## 4H-silicon carbide, Ir-on-C substitution (Ir_C), 4H, C(k) site, q = -1, off-center Ir, no phonon-carrier scattering, orientational average
r2SCAN + T-matrix and Boltzmann transport results
remark: this method missed its lab check on dopants that give free carriers; the defect's scattering is probably a little low
concentration of defects at which the phonon thermal conductivity at 300 K falls by 10%: 8.7e+17 per cm³
concentration of defects at which the phonon thermal conductivity at 300 K falls by 50%: 2.3e+19 per cm³

## alpha-gallium oxide, Mn-on-Ga substitution (Mn_Ga), charge state +1, 3 unpaired electrons, free-carrier scattering neglected, directionally averaged
HSE06 (partly with r2SCAN force constants) + T-matrix and Boltzmann transport results
remark: the same calculation in r2SCAN missed its lab check on dopants that give free carriers; the defect's scattering is probably a little low; leaves out scattering by the defect's spin or reorientation
concentration of defects at which the phonon thermal conductivity at 300 K falls by 10%: 3.2e+20 per cm³

## magnesium oxide, Zr-on-Mg substitution (Zr_Mg), defect charge +1, spin moment 1 μB, phonon-electron scattering not included
PBEsol (partly with r2SCAN force constants) + T-matrix and Boltzmann transport results
remark: the same calculation in r2SCAN missed its lab check on dopants that give free carriers; the defect's scattering is probably a little low; leaves out scattering by the defect's spin or reorientation; sensitive to a small gap between the defect's levels
concentration of defects at which the phonon thermal conductivity at 300 K falls by 10%: 2.1e+19 per cm³
concentration of defects at which the phonon thermal conductivity at 300 K falls by 50%: 3.3e+20 per cm³

## zinc telluride, In-on-Zn substitution (In_Zn), defects of charge +1, ignoring scattering from mobile carriers
r2SCAN + T-matrix and Boltzmann transport results
remark: this method missed its lab check on dopants that give free carriers; the defect's scattering is probably a little low; the change in the bonds probably reaches beyond the atoms calculated
concentration of defects at which the phonon thermal conductivity at 300 K falls by 10%: 7.9e+19 per cm³

## bixbyite indium oxide (Ia3̄, cubic), B-on-In substitution (B_In), C2 In site, +3 charge, spin-polarized with 1 unpaired electron(s), off-site B, phonon–carrier scattering neglected
PBEsol (partly with r2SCAN force constants) + T-matrix and Boltzmann transport results
remark: the same calculation in r2SCAN missed its lab check on dopants that give free carriers; the defect's scattering is probably a little low; leaves out scattering by the defect's spin or reorientation; rough, as an atom is too loosely held to be harmonic
concentration of defects at which the phonon thermal conductivity at 300 K falls by 10%: 1.6e+19 per cm³
concentration of defects at which the phonon thermal conductivity at 300 K falls by 50%: 3e+20 per cm³

## cubic boron nitride, interstitial Si atom (Siᵢ), defects of charge +2, ignoring scattering from mobile carriers
r2SCAN + T-matrix and Boltzmann transport results
remark: this method missed its lab check on dopants that give free carriers; the defect's scattering is probably a little low
concentration of defects at which the phonon thermal conductivity at 300 K falls by 10%: 1.8e+18 per cm³
concentration of defects at which the phonon thermal conductivity at 300 K falls by 50%: 2.6e+19 per cm³

## monoclinic zirconia, Zn-on-Zr substitution (Zn_Zr), direction-averaged, defect charge -2, carrier-phonon scattering not included
HSE06 (partly with r2SCAN force constants) + T-matrix and Boltzmann transport results
remark: the same calculation in r2SCAN missed its lab check on dopants that give free carriers; the defect's scattering is probably a little low; the host's anharmonic force constants fit less well than usual
concentration of defects at which the phonon thermal conductivity at 300 K falls by 10%: 4e+19 per cm³
concentration of defects at which the phonon thermal conductivity at 300 K falls by 50%: 7.1e+20 per cm³